Calculated properties

intermetallic TaV₅Nb (space group No. 2) by DFT-PBEsol => volume 14.4 Å³ per atom
intermetallic PdAu₁₂Ag₃ (space group No. 123), neutral point defect Au_Ag (site 2 of 2), supercell size: 32 atoms by DFT-HSE06 => density of states within about 0.4 eV of the Fermi level 0.252 states/eV per atom
Pt2Ag (space group I4/mmm), Pd substituting for Pt, 1 in 18 by DFT-PBEsol => density of states within about 0.4 eV of the Fermi level 1.050 states/eV per atom
RhAsSe (space group P213) by DFT-HSE06 => bulk modulus 151 GPa
KLiCdO2 (space group C2/m) by BLYP => mean electron effective mass 0.37 electron masses
intermetallic ZrIrCuAl(110) surface (space group No. 216), 6.6 Å thick layer by DFT (LDA) => density of states within about 0.2 eV of the Fermi level 0.625 states/eV per atom
PtAuAg2 (space group P-6m2), (11-20) surface, 4.2 Å film by DFT-PBEsol => surface energy 1.50 J/m²
NaBa₃P (sodium barium phosphide) (space group No. 194) by PET-OMat-S (machine-learned potential) => volume 55.1 Å³ per atom
intermetallic WMoIrAg, (001)-oriented slab, ≈10-Å-thick layer with the outermost Mo substituted by Ta, indices in the ordered crystal's lattice basis by DFT-PBEsol => mean distance to the nearest neighbour 2.716 Å, height between the outermost atoms 7.959 Å, distance from a replaced site to the nearest atom of the rest of the film 2.704 Å
vanadium aluminium carbide MAX phase, point defect Mn_Al, 1/8 substitution by DFT-r2SCAN => density of states within about 0.4 eV of the Fermi level 0.567 states/eV per atom, spin polarisation near the Fermi level -2.04 %, net spin moment of the cell 2.768 μB, largest spin moment on one atom 3.787 μB
Sr₅As₃ (strontium arsenide) (space group No. 193), point defect Ge_As, 1/12 substitution by DFT (LDA) => density of states within about 0.4 eV of the Fermi level 0.232 states/eV per atom
MnPt₂Se₆ (manganese platinum selenide), neutral point defect V_Se (next to 1 Mn and 2 Pt) in a sheet, supercell size: 27 atoms by DFT-PBEsol => work function 5.34 eV
Ni₅Si (nickel silicide) (space group No. 189) by DFT-HSE06 (remark: doubtful: it includes the strain energy of another functional's geometry) => formation energy -0.14 eV per atom
InBN2 (space group I-42d) by SevenNet-0+D3(BJ) (machine-learned potential) => formation energy -0.36 eV per atom
intermetallic Co₂Pt₄AuCu (space group No. 99), point defect Fe_Co (site 2 of 2), 25% Fe-doped by DFT-PBEsol => density of states within about 0.4 eV of the Fermi level 0.904 states/eV per atom, spin polarisation near the Fermi level -31.58 %, net spin moment of the cell 10.82 μB, largest spin moment on one atom 3.043 μB
Sb₃Se₄ (space group No. 12), atomically thin sheet, number of layers: 1 by r²SCAN+D3(BJ) => height between the outermost atoms 10.02 Å, lattice constant a 3.939 Å, lattice constant b 7.648 Å